Calculated properties

Calculations on the band of the Hf-O stretch of OH bonded to Hf (mixed with the motion of the slab's own bonds; the highest in wavenumber of 3 such; one mode per cell) at the reacting site before the step Hf-O-H* + TiCl4 → Hf-O-TiCl3* + HCl (earlier: HfCl4 binds at O-H and loses Cl as HCl, then H2O replaces the grafted group's Cl with OH, releasing HCl (three times)) on (101) surface of α-cristobalite SiO₂ with 4.9 Q³ silanols/nm² (lateral cell size 1.6 nm²) with r²SCAN+rVV10 (remark: not checked against measurements; less sure, as it couples to atoms that were held) yield a per-cell infrared absorption intensity for light polarized normal to the surface of 77 km/mol.